Computed values

transition-state theory on rev-vdW-DF2//r²SCAN+rVV10 run on non-crystalline SiO2 with 4.1 surface OH groups per square nanometer, reaction O-[C6H15Si]* + HfCp(NMe2)3 → O-Hf(C5H5)(NMe2)2* + [C6H15Si]NMe2 (HfCp(NMe2)3 = (cyclopentadienyl)tris(dimethylamido)hafnium) at a full inhibitor layer of butyl(dimethylamino)dimethylsilane (bound by SiMe2(nBu)(NMe2) + H* → SiC6H15* + C2H7N; 2.1 per nm²), 1.45 nm² cell, gas at 10 Pa (remark: not checked against measurements; a higher saddle may lie on the way; from a constrained structure, not a true saddle; one patch of a glass that a learned potential made; the slab has a lower form; with estimated vibrations) finished: log10 of the first-order rate constant for reaction of the adsorbed species, in s⁻¹, at 250 °C = -19.6